Computed values

Within r²SCAN, La₄NiPd₃ in Pmm2 is found to have an Im ε_inter at ħω = 0.5 eV of 35, an Im ε_inter at ħω = 0.75 eV of 24, an Im ε_inter at ħω = 1 eV of 17, an Im ε_inter at ħω = 1.25 eV of 16, an Im ε_inter at ħω = 1.5 eV of 20 and an Im ε_inter at ħω = 2 eV of 16.
Within r²SCAN, MgZrZn in I4mm is found to have an Im ε_inter at ħω = 3 eV of 19 and an Im ε_inter at ħω = 5 eV of 8.8.
ScMgCu₄ in F4̄3m was studied in r²SCAN, where its Im ε_inter at ħω = 0.5 eV equals 108, its Im ε_inter at ħω = 0.75 eV equals 58, its Im ε_inter at ħω = 1 eV equals 54, its Im ε_inter at ħω = 1.25 eV equals 41, its Im ε_inter at ħω = 1.5 eV equals 20 and its Im ε_inter at ħω = 2 eV equals 16.
Tm₃Pt₄ in R3̄ was studied in r²SCAN, where its Im ε_inter at ħω = 3 eV equals 13 and its Im ε_inter at ħω = 5 eV equals 7.4.
Within r²SCAN, Mg₂Pd₆BP in P1̄ is found to have an Im ε_inter at ħω = 3 eV of 12 and an Im ε_inter at ħω = 5 eV of 5.6.
Y₂NiAu₃Al₄ in P4̄m2 was studied in r²SCAN, where its Im ε_inter at ħω = 0.5 eV equals 59, its Im ε_inter at ħω = 0.75 eV equals 43, its Im ε_inter at ħω = 1 eV equals 24, its Im ε_inter at ħω = 1.25 eV equals 19, its Im ε_inter at ħω = 1.5 eV equals 16 and its Im ε_inter at ħω = 2 eV equals 10.
Within r²SCAN, Nb₂MoSn in P4₂/mmc is found to have an Im ε_inter at ħω = 0.5 eV of 88, an Im ε_inter at ħω = 0.75 eV of 63, an Im ε_inter at ħω = 1 eV of 46, an Im ε_inter at ħω = 1.25 eV of 42, an Im ε_inter at ħω = 1.5 eV of 37 and an Im ε_inter at ħω = 2 eV of 26.
Zr₆BiSb in Pm3̄ was studied in r²SCAN, where its Im ε_inter at ħω = 0.5 eV equals 74, its Im ε_inter at ħω = 0.75 eV equals 51, its Im ε_inter at ħω = 1 eV equals 27, its Im ε_inter at ħω = 1.25 eV equals 29, its Im ε_inter at ħω = 1.5 eV equals 21 and its Im ε_inter at ħω = 2 eV equals 21.
Within r²SCAN, Zr₆CoGe₂ in P6̄2m is found to have an Im ε_inter at ħω = 0.5 eV of 75, an Im ε_inter at ħω = 0.75 eV of 46, an Im ε_inter at ħω = 1 eV of 32, an Im ε_inter at ħω = 1.25 eV of 31, an Im ε_inter at ħω = 1.5 eV of 27 and an Im ε_inter at ħω = 2 eV of 17.
Within r²SCAN, YAuGa in P-6m2 is found to have an Im ε_inter at ħω = 3 eV of 8.2 and an Im ε_inter at ħω = 5 eV of 8.6.
TiWB₃ in Cmcm was studied in r²SCAN, where its Im ε_inter at ħω = 3 eV equals 16 and its Im ε_inter at ħω = 5 eV equals 11.
Sr₂PdAu₄Ge₃ in P4̄m2 was studied in r²SCAN, where its Im ε_inter at ħω = 3 eV equals 7.3 and its Im ε_inter at ħω = 5 eV equals 6.6.
VMn₂B₄ in Immm was studied in r²SCAN, where its Im ε_inter at ħω = 0.5 eV equals 43, its Im ε_inter at ħω = 0.75 eV equals 34, its Im ε_inter at ħω = 1 eV equals 32, its Im ε_inter at ħω = 1.25 eV equals 30, its Im ε_inter at ħω = 1.5 eV equals 27 and its Im ε_inter at ħω = 2 eV equals 22.
Within r²SCAN, Y3Pt2Ga9 in Immm is found to have an Im ε_inter at ħω = 0.5 eV of 35, an Im ε_inter at ħω = 0.75 eV of 30, an Im ε_inter at ħω = 1 eV of 33, an Im ε_inter at ħω = 1.25 eV of 32, an Im ε_inter at ħω = 1.5 eV of 28 and an Im ε_inter at ħω = 2 eV of 24.
Within r²SCAN, MnCoPtZn in F-43m is found to have an Im ε_inter at ħω = 3 eV of 16 and an Im ε_inter at ħω = 5 eV of 6.6.
Hf₂TiCu in P4/mmm was studied in r²SCAN, where its Im ε_inter at ħω = 0.5 eV equals 68, its Im ε_inter at ħω = 0.75 eV equals 46, its Im ε_inter at ħω = 1 eV equals 44, its Im ε_inter at ħω = 1.25 eV equals 39, its Im ε_inter at ħω = 1.5 eV equals 39 and its Im ε_inter at ħω = 2 eV equals 23.
Within r²SCAN, LaZrZn₄ in P6/mmm is found to have an Im ε_inter at ħω = 0.5 eV of 44, an Im ε_inter at ħω = 0.75 eV of 27, an Im ε_inter at ħω = 1 eV of 22, an Im ε_inter at ħω = 1.25 eV of 23, an Im ε_inter at ħω = 1.5 eV of 23 and an Im ε_inter at ħω = 2 eV of 17.
Ca₂NiIr₂ in Immm was studied in r²SCAN, where its Im ε_inter at ħω = 0.5 eV equals 8.8, its Im ε_inter at ħω = 0.75 eV equals 16, its Im ε_inter at ħω = 1 eV equals 17, its Im ε_inter at ħω = 1.25 eV equals 16, its Im ε_inter at ħω = 1.5 eV equals 14 and its Im ε_inter at ħω = 2 eV equals 12.
La3SbS2 in Immm was studied in r2SCAN+rVV10, where its Im ε_inter at ħω = 0.5 eV equals 13, its Im ε_inter at ħω = 0.75 eV equals 4.8, its Im ε_inter at ħω = 1 eV equals 2.3, its Im ε_inter at ħω = 1.25 eV equals 1.6, its Im ε_inter at ħω = 1.5 eV equals 1.4 and its Im ε_inter at ħω = 2 eV equals 3.7.
Within r²SCAN, PrNi in Cmcm is found to have an Im ε_inter at ħω = 0.5 eV of 42, an Im ε_inter at ħω = 0.75 eV of 31, an Im ε_inter at ħω = 1 eV of 29, an Im ε_inter at ħω = 1.25 eV of 25, an Im ε_inter at ħω = 1.5 eV of 28 and an Im ε_inter at ħω = 2 eV of 24.
Within r2SCAN+rVV10, ZnSbN in Cm is found to have an Im ε_inter at ħω = 0.5 eV of 1.3, an Im ε_inter at ħω = 0.75 eV of 8.6, an Im ε_inter at ħω = 1 eV of 9.7, an Im ε_inter at ħω = 1.25 eV of 4.4, an Im ε_inter at ħω = 1.5 eV of 4.5 and an Im ε_inter at ħω = 2 eV of 2.2.
BaNiZnGa₂ in P4/mmm was studied in r²SCAN, where its Im ε_inter at ħω = 0.5 eV equals 27, its Im ε_inter at ħω = 0.75 eV equals 23, its Im ε_inter at ħω = 1 eV equals 31, its Im ε_inter at ħω = 1.25 eV equals 29, its Im ε_inter at ħω = 1.5 eV equals 21 and its Im ε_inter at ħω = 2 eV equals 30.
BaMg₂IrIn in P4/mmm was studied in r²SCAN, where its Im ε_inter at ħω = 3 eV equals 14 and its Im ε_inter at ħω = 5 eV equals 5.0.
Within r²SCAN, Y2AsSe in P4/mmm is found to have an Im ε_inter at ħω = 3 eV of 5.8 and an Im ε_inter at ħω = 5 eV of 8.0.